Crystal  Symmetry  Case  Method  Remark  Result
wurtzite GaN  P63mc  Li on Ga's site next to Si on Ga's site, in its lowest form at each charge  DD-r2SCAN  not checked against measurements  lowest principal value of the elastic dipole (positive if it expands the crystal) (charge -1, Fermi level at the valence band top) -6.9 eV; middle principal value of the elastic dipole (positive if it expands the crystal) (charge -1, Fermi level at the valence band top) -6.6 eV; highest principal value of the elastic dipole (positive if it expands the crystal) (charge -1, Fermi level at the valence band top) -3.6 eV
amorphous In-Ga-Zn oxide (In:Ga:Zn = 3:2:1)  -  O atom (bonded to 2 In and 1 Ga at 1.89 to 2.15 Å), defect-free, quenched sample 8  LAK on r2SCAN geometries  such values missed their lab check; a learned potential made the glass  quadrupole coupling C_Q of ¹⁷O 4.06 MHz
isolated slab with 6 metal-atom layers built from bulk ferroelectric Pca21 HfO2 in the (111) orientation  -  polar axis c, with 1 × (OH⁻ added on the positive face and H⁺ added on the negative face), doped with 2 Gd for Hf and 1 O vacancy per 45 Å² cell, dopants in the outermost cation layer at the polarization's positive face  r2SCAN on r2SCAN+rVV10 geometries  not checked against measurements; includes a lasting rearrangement of the host  solution energy (taking up bixbyite Gd2O3 and giving off monoclinic HfO2) -0.974 eV per Gd
a-InGaZnO (In:Ga:Zn = 2:3:1)  -  O atom (neighbours Ga at 1.83 Å (which has 4 O), In at 2.07 Å (6 O), In at 2.19 Å (5 O)), defect-free, quenched sample 6, 1 eV broadening, energy scale calibrated to ZnO's measured peak  LAK with a full core hole on r2SCAN geometries  such values missed their lab check; a learned potential made the glass  onset of the O K-edge absorption (where the cross-section reaches 0.25 Mb) 531.63 eV; centroid of the O K-edge absorption (over 528 to 548 eV) 538.58 eV; peak energy of the O K-edge absorption (1st of 4 peaks) 534.6 eV; peak energy of the O K-edge absorption (2nd of 4 peaks) 538.6 eV; peak energy of the O K-edge absorption (3rd of 4 peaks) 541.4 eV; peak energy of the O K-edge absorption (4th of 4 peaks) 544.3 eV
step Al(CH3)3Cl* + Cu* -> Al(CH3)2Cl* + Cu(CH3)* over Al/Cu-terminated θ CuAl2(101)  -  -  harmonic transition-state theory on rev-vdW-DF2  this method missed its lab check on barriers; the barrier may be too low, as DFT didn't follow the whole path  log10 of the backward rate constant in s⁻¹ (300 °C, per site at unit coverages) 5.2
Ag_3 on hydroxylated monoclinic HfO2(-111), terminal OH density 2.3 nm⁻², bridging OH density 2.3 nm⁻²  -  lowest flat-lying form  r2SCAN+rVV10  -  shortest Ag-Ag distance within the cluster 2.58 Å; shortest distance to a surface O atom 2.23 Å; net Bader charge on the cluster 0.13 e; net Hirshfeld spin moment on the cluster 0.6 μB; adhesion energy against the free cluster frozen in this shape (positive if bound) 2.39 eV
elementary step SiI2OCH3* → CH3O* + SiI2* over silicon-terminated ZrSi2(021) indexed with c < a < b  -  -  RPBE//rev-vdW-DF2  not checked against measurements  reaction energy (each species adsorbed separately) -0.33 eV
(Mg, Ta)-codoped t-ZrO2 (P42/nmc) with dopants on 6.25% and 12.5% of cation sites, respectively  -  stress-free, one quasi-random Zr26Ta4Mg2O64 cell  DFT-r2SCAN  the same calculation in r2SCAN+rVV10 missed its lab check; the tetragonal cell is distorted, and is tetragonal only on average  mean static permittivity (at fixed strain) 57.7; lowest principal static permittivity (at fixed strain) 19.5; middle principal static permittivity (at fixed strain) 62.8; highest principal static permittivity (at fixed strain) 90.7
Pd_Ni defect at a site 5.2 Å under the (100) surface of ferromagnetically ordered Ni  -  -  rev-vdW-DF2  this method missed its lab check on pure metals  substitution energy (Pd taken from solid Pd, Ni returned to ferromagnetic solid Ni) 0.24 eV
extra Ni atom in organosilicate glass (SiCOH), CH2 bridge fraction 25%  -  charge 0, mean over cells' lowest sites  PBEsol on r2SCAN geometries  not checked against measurements; the glass is a bond-switching model  solution energy (against bulk Ni) 2.86 eV; solution energy (against a free Ni atom) -2.60 eV
amorphous In-Ga-O with In:Ga = 1:1  -  Ga atom (bonded to 4 O; 2.50 Å from the defect) at interstitial H (charge +1; as a hydroxyl; nearest metals Ga at 2.5 Å, In at 2.7 Å, In at 2.7 Å, Ga at 2.8 Å and In at 3.1 Å)  LAK on r2SCAN geometries  such values missed their lab check; a learned potential made the glass  quadrupole coupling C_Q of ⁷¹Ga -19.8 MHz
gaseous Co(SiH3)(CO)2  -  name: dicarbonyl(silyl)cobalt  binary-encounter-Bethe (BEB) theory on G0W0 levels//ωB97X-D3(BJ)  not checked against measurements; a ground state's spin is unsure  total electron-impact ionization cross section at 10 eV 0.410 Å²; total electron-impact ionization cross section at 12 eV 1.21 Å²; total electron-impact ionization cross section at 15 eV 2.68 Å²; total electron-impact ionization cross section at 20 eV 5.26 Å²; total electron-impact ionization cross section at 30 eV 9.49 Å²; total electron-impact ionization cross section at 50 eV 13.1 Å²